First-principles data

HfS2, sheet | r2SCAN (remark: without LO-TO splitting) | ω<sub>max</sub>(Γ): 326 cm-1
Zn<sub>2</sub>InGaO<sub>5</sub> [No. 194] | PBEsol | V/N: 11.8 Å3/atom
GaAl3O6 [R3], +3% uniaxial strain along [0001] | PBEsol | electron effective mass: 0.37 m_e
zinc tin nitride (ZnSnN<sub>2</sub>) [No. 115] | revPBE (remark: doubtful: it includes the strain energy of another functional's geometry) | formation energy: 0.18 eV per atom